| Compound | Case | Method | Summed spin population Σρ(N) [electrons] | Summed spin population Σρ(Si) [electrons] | Summed spin population Σρ(Ti) [electrons] |
|---|---|---|---|---|---|
| β-Si$_3$N$_4$ | vacancy on the N sublattice paired with Ti incorporated on the Si sublattice, net charge 0, electron spin 1/2, host N site with 3 bonds to Si averaging 1.73 Å, symmetry close to Cs | PBEsol on HSE06 geometries | 0.20 | 0.27 | 0.53 |